DFT results

## low-density a-InGaZnO4 (ρ = 4.75 g/cm³), Zn atom (bonded to 4 O at 1.88 to 2.27 Å), defect-free, melt-quenched sample 5
HSE06 on r2SCAN geometries results
remark: such values missed their lab check; a learned potential made the glass
⁶⁷Zn NQCC (C_Q): -32.5 MHz

## the gas-phase reaction RuCp(dmpd) + H2 → Ru(dmpd)H + CpH, dmpd: 2,4-dimethylpentadienyl
PBE0-D3(BJ) results
remark: not checked against measurements; the saddle lies below the separated products; oxidative addition wasn't searched
one-step activation enthalpy at 298 K relative to the separated reactants: 176.5 kJ mol⁻¹
ΔS‡ (298 K, 1 bar), one step, relative to separated reactants: -118 J/(mol K)